amorphous HfO2 with 6.7 OH per nm², MoOCl4 adsorbed, 1.19 nm² cell, gas at 10 Pa; transition-state theory on optB88-vdW//r²SCAN+rVV10 (remark: not checked against measurements; includes a rearrangement of the surface; one patch of a glass that a learned potential made); log10 of the equilibrium fractional coverage by the intact molecule, ignoring reactions (250 °C) 0.0
pristine Ru(0001), bis(ethylcyclopentadienyl)ruthenium adsorbed on a full inhibitor layer of butylsilane (bound by SiH3(nBu) → SiC4H10* + H2; 6.3 per nm²), less one molecule per cell,, A = 1.57 nm², P = 10 Pa; transition-state theory on r²SCAN+rVV10 (remark: not checked against measurements; the reference layer relaxed to a lower form; with estimated vibrations); log10 of the equilibrium fractional coverage by the intact molecule, ignoring reactions (250 °C) -9.0